First-principles data

Task: estimate the r2SCAN+rVV10 result for sulvanite-type copper tantalum telluride.
Answer: magnetic moment per atom 0.0 μ_B/atom

Task: estimate the r2SCAN result for SrMo5O8 in P21/c.
Answer: atomic volume 12 A^3/atom

Q: What does r2SCAN give for trigonal YAg3In2 in P-3m1?
A: The E_form is -0.3 eV/atom.

Task: estimate the r2SCAN+rVV10 result for a (10-2)-oriented surface of triclinic KMoOCl2F3 in P-1.
Answer: surface energy γ 0.2 J/m2

Q: What does r2SCAN give for RhBO3 in P6322?
A: The magnetic moment per atom is 0.0 μ_B/atom.

Task: estimate the r2SCAN+rVV10 result for a (203)-oriented surface of monoclinic Ta3SeS8 in P2_1/m.
Answer: E_vac − E_F 5.6 eV

Task: estimate the HSE06 result for orthorhombic phosphorus trifluoride in Cmc2_1.
Answer: calculated energy gap 6.9 eV

Q: What does r2SCAN+rVV10 give for a (211)-oriented surface of cubic Bi2Nb3Te5 in I-43m (remark: may be polar)?
A: The surface energy γ is 1.1 J/m2.

Task: estimate the an optimally tuned hybrid with spin-orbit coupling result for monoclinic Zn3Si2O7 in P2_1.
Answer: calculated energy gap 6.7 eV

Q: What does r2SCAN give for Ti3W in Fm-3m?
A: The shear modulus μ is 17 GPa and the Young modulus is 49 GPa.

Q: What does HSEsol give for monoclinic Mg3Te2Se in Cc?
A: The calculated smallest direct gap is 3.13 eV, the calculated E_gap with SO coupling is 2.90 eV, the volumetric mass density is 3.70 g/cm³ and the signed distance to the hull of all other phases (positive above) is 20 meV atom⁻¹.

Q: What does r2SCAN give for arsenopyrite-type FeAsSe?
A: The volumetric mass density is 7.40 g/cm³, the signed distance to the hull of all other phases (positive above) is 82 meV atom⁻¹ and the atomisation energy per atom is 3.56 eV/atom.
As measured, it has a density of 7.24 g/cm³ (arsenopyrite type, 298 K, X-ray density).

Task: estimate the HSE06 result for rhombohedral InGa5N6 in R3.
Answer: highest principal lattice thermal conductivity at 300 K from the Peierls–Boltzmann equation with the HSE06 hybrid functional 89.02 W/(m K)

Q: What does r2SCAN give for tetragonal Sr4YRh5Al20Si10 in P4/m?
A: The shear modulus μ is 56 GPa and the Young modulus is 142 GPa.

Q: What does HSE06 give for monoclinic KLa2Ga3Ge5As4O2 in P2_1/m?
A: The E_form is -1.0 eV/atom.

Q: What does r2SCAN give for orthorhombic AgMgF5 in Imma?
A: The atomic volume is 16 A^3/atom.

Task: estimate the r2SCAN result for BiScTe3 in R3m.
Answer: EPC constant λ at an n-type doping level of 0.05 electrons/atom (r2SCAN) 0.23, logarithmic average phonon frequency ω_log at a doping of 0.05 electrons per atom in r2SCAN 9.6 meV, r2SCAN-based critical temperature for superconductivity in anisotropic theory under n-type doping of 0.05 electrons per atom 0.0 K and r2SCAN superconducting T_c for n-type doping of 0.05 electrons/atom 0.0 K

Task: estimate the the Boltzmann equation for a metal (r2SCAN, scaled by Ziman's formula, with PBEsol's spin-orbit correction) result for tetragonal Ca2Pd2Pt2P3 in I-4m2.
Answer: phonon-limited resistivity at 77 K from the Ziman formula (r2SCAN, including any spin-orbit correction) 8.65 μΩ·cm

Task: estimate the r2SCAN, with independent particles result for tetragonal CaLa4N4 in I4/m.
Answer: k_film(365 nm) 1.19 and optical constant n of the film at a wavelength of 365 nm 2.37

Q: What does time-dependent r2SCAN give for Gd2Si2O7 in P21/c?
A: The energy of the dominant peak in the electron energy-loss spectrum from time-dependent DFT is 34.6 eV.

Q: What does r2SCAN give for ScTa3S6 in P6322 (temperature: 300)?
A: The lattice thermal conductivity along the most conductive direction at 300 K (BTE, r2SCAN) is 28.91 W/(m K), the lattice contribution to the thermal conductivity at 300 K (directional average, single isotope per element, r2SCAN + BTE) is 22.23 W/(m K), the Γ_4ph/Γ_total of heat-carrying phonons at 300 K (r2SCAN, BTE) is 3.1 %, the Λ_50 at 300 K (phonon BTE, r2SCAN) is 128.1 nm, the phononic thermal conductivity κ_ph parallel to the crystallographic a axis at 300 K from the BTE at the r2SCAN level is 28.91 W/(m K) and the b-axis lattice thermal conductivity at 300 K from the Boltzmann transport equation with r2SCAN is 28.91 W/(m K).

Task: estimate the r2SCANh result for tetragonal Cu3AlSi2B12 in P4_2/mmc.
Answer: volumetric mass density 3.94 g/cm³ and signed distance to the hull of all other phases (positive above) 410 meV atom⁻¹

Task: estimate the Boltzmann equation in r2SCAN result for rhombohedral Mg5SeS4 in R3m (temperature: 300, grain: 20).
Answer: κ_l,avg (300 K, phonon BTE, r2SCAN) 18.93 W/(m K), worst-direction phonon thermal conductivity k_ph at 300 K (Boltzmann transport, r2SCAN) 9.96 W/(m K), anisotropy factor κ_lat(max)/κ_lat(min) at T = 300 K from the BTE with the r2SCAN meta-GGA 2.35, mean phonon Γ/ω at 300 K (r2SCAN BTE) 0.66 %, fraction of the phonon thermal conductivity carried by interband tunneling at 300 K (r2SCAN BTE) 0.83 % and isotropically averaged lattice contribution to the thermal conductivity for a crystallite size of 20 nm at 300 K (DFT, r2SCAN) 5.7 W/(m K)

Task: estimate the r2SCANh result for tetragonal SrMg2Ga2N4 in P4/m.
Answer: magnetic moment per atom 0.0 μ_B/atom